r²SCAN+rVV10 run on low-cristobalite SiO2(101) carrying 4.9 single silanol (≡Si–OH) sites per nm², etch step (*CH2)SiF3 + HF(g) + H2O(g) → *CH3 + H2O(g) + SiF4(g) (HF breaking the last Si-C back bond, with H2O as the proton's relay), 1.63 nm² surface cell finished: barrier ZPE correction (referenced to the adsorbed initial state) = -0.07 eV, ZPE correction to ETS (referenced to the separated reactants) = 0.11 eV, zero-point vibrational energy (ZPVE) correction to the coadsorption energy of the two unreacted molecules = 0.18 eV, ZPE correction to the reaction energy (separated reactants → separated products) = 0.07 eV
r²SCAN+rVV10 run on H-covered Ge(111) with one adatom bound to each topmost Ge, etch step (*Ge)SiH2Cl + HF(g) + H2O(g) → *GeH + H2O(g) + SiH2ClF(g) (HF breaking the last Si-Ge back bond, with H2O as the proton's relay), 1.25 nm² surface cell finished: barrier ZPE correction (referenced to the adsorbed initial state) = 0.03 eV, ZPE correction to ETS (referenced to the separated reactants) = 0.18 eV, zero-point vibrational energy (ZPVE) correction to the coadsorption energy of the two unreacted molecules = 0.15 eV, ZPE correction to the reaction energy (separated reactants → separated products) = 0.02 eV
r²SCAN+rVV10 run on (2×1)-reconstructed Si(100) carrying one I on every dimer atom, etch step (*Si)2(*SiI)SiI + Br(g) → (*Si)2SiIBr + *SiI• (Br• breaking the Si-Si dimer bond), 1.18 nm² surface cell (remark: includes the strain of a crowded layer) finished: ZPE correction to Ea (from the adsorbed state) = 0.00 eV